Calculated properties

- gaseous InH2(NH3), name: amminedihydridoindium: G0W0@ωB97X-D3(BJ)//ωB97X-D3(BJ) (remark: not checked against measurements) vertical ionization energy from occupied level 7 (counted from the HOMO, degenerate levels as one) 14.4 eV, vertical ionization energy from occupied level 8 (counted from the HOMO, degenerate levels as one) 18.2 eV, vertical ionization energy from occupied level 9 (counted from the HOMO, degenerate levels as one) 23.4 eV, vertical ionization energy from occupied level 10 (counted from the HOMO, degenerate levels as one) 29.2 eV